Q: What does r2SCAN+rVV10 give for the (101) surface of Zr3PtC (Pnma)?
A: The surface energy is 2.4 J/m2.

Task: estimate the r2SCAN+rVV10 result for the (010) surface of CuIn3Sb2Te2 (Cm).
Answer: surface energy 0.5 J/m2

Q: What does r²SCAN give for the (11-1) surface of CaTi5O11 (P21/c)?
A: The surface energy is 1.0 J/m2.

Q: What does r²SCAN give for the (221) surface of Sm3InC (Pm-3m)?
A: The surface energy is 1.3 J/m2.